Computed values

Formula & Symmetry & Case & Method & Result \\
\hline
HfV2C & Cmmm, #65 & - & r²SCAN & near-Fermi-level density of states (DOS, window half-width ≈ 0.2 eV) 0.709 states/eV per atom; Fermi velocity averaged over the Fermi surface 3.010 10⁵ m/s; direction-averaged ω_p 4.040 eV; direction-averaged ρλ 11.62 10⁻¹⁶ Ω m² \\
Ga4NP2Sb & P3m1, #156 & -2% uniaxial deformation along [1-100] & r²SCAN & near-Fermi-level density of states (DOS, window half-width ≈ 0.2 eV) 0.102 states/eV per atom; strain-induced change in total energy 2.505 meV per atom; axial stress under uniaxial loading (tensile positive) -2.144 GPa \\
CoFeSb & P4/nmm, #129 & - & HSE06 & near-Fermi-level density of states (DOS, window half-width ≈ 0.2 eV) 0.245 states/eV per atom; spin polarization around the Fermi energy 6.52 %; largest local spin magnetic moment μ_spin 3.218 Bohr magnetons \\
beta-Ti3Au & Pm-3n & - & AM05 & near-Fermi-level density of states (DOS, window half-width ≈ 0.2 eV) 0.996 states/eV per atom \\
La3CuAl3Ge2 & P-62m, #189 & - & PBEsol & near-Fermi-level density of states (DOS, window half-width ≈ 0.2 eV) 0.533 states/eV per atom; Voigt–Reuss–Hill shear modulus 38.53 GPa; Young's modulus (Voigt–Reuss–Hill average) 98.79 GPa; elastic constant C11 99.39 GPa; elastic constant C12 58.51 GPa; elastic constant C13 57.69 GPa \\
VW7 & P4/mmm, #123 & - & HSE06 & near-Fermi-level density of states (DOS, window half-width ≈ 0.2 eV) 0.304 states/eV per atom \\
ZnSiAs2 & R3m & +1% biaxial strain in the (11-20) plane & r²SCAN & near-Fermi-level density of states (DOS, window half-width ≈ 0.2 eV) 0.102 states/eV per atom; strain-induced change in total energy 1.619 meV per atom; half-trace of the in-plane stress tensor (compression negative) 1.213 GPa \\
Zr2CoSi2 & C2/m, #12 & - & rev-vdW-DF2 & near-Fermi-level density of states (DOS, window half-width ≈ 0.2 eV) 0.720 states/eV per atom \\
1T-TiSe2 & - & +3.6% uniaxial deformation along [11-20] & HSE06+D3(BJ) & near-Fermi-level density of states (DOS, window half-width ≈ 0.2 eV) 0.081 states/eV per atom \\
Ni4AuAl3 & P4/mmm, #123 & - & PBEsol & near-Fermi-level density of states (DOS, window half-width ≈ 0.2 eV) 0.470 states/eV per atom; Voigt–Reuss–Hill shear modulus 60.74 GPa; Young's modulus (Voigt–Reuss–Hill average) 163.7 GPa; elastic constant C11 205.6 GPa; elastic constant C12 163.7 GPa; elastic constant C13 165.4 GPa \\
CeAgO & P4/nmm, #129 & - & HSE06 & near-Fermi-level density of states (DOS, window half-width ≈ 0.2 eV) 0.163 states/eV per atom; spin polarization around the Fermi energy 42.07 %; largest local spin magnetic moment μ_spin 0.906 Bohr magnetons \\
Hf2AlC & R3m, #160 & - & r2SCAN+SOC & near-Fermi-level density of states (DOS, window half-width ≈ 0.2 eV) 0.275 states/eV per atom; Fermi velocity averaged over the Fermi surface 5.710 10⁵ m/s \\
Sc3Pd2Ni & P4/mmm & -2% uniaxial strain along [110] & r2SCAN+SOC & near-Fermi-level density of states (DOS, window half-width ≈ 0.2 eV) 0.585 states/eV per atom; axial stress under uniaxial loading (tensile positive) -2.393 GPa \\
Rh2Cu3 & I4/mmm, #139 & - & PBEsol & near-Fermi-level density of states (DOS, window half-width ≈ 0.2 eV) 1.269 states/eV per atom; spin polarization around the Fermi energy -12.65 %; largest local spin magnetic moment μ_spin 0.312 Bohr magnetons \\
Sn7C & Pmm2, #25 & -0.75% uniaxial deformation along [001] & HSE06 & near-Fermi-level density of states (DOS, window half-width ≈ 0.2 eV) 0.092 states/eV per atom; strain-induced change in total energy 0.312 meV per atom; axial stress under uniaxial loading (tensile positive) -0.448 GPa \\
NaSnS2 & R-3m, #166 & - & LDA & near-Fermi-level density of states (DOS, window half-width ≈ 0.2 eV) 0.532 states/eV per atom; Fermi velocity averaged over the Fermi surface 3.579 10⁵ m/s \\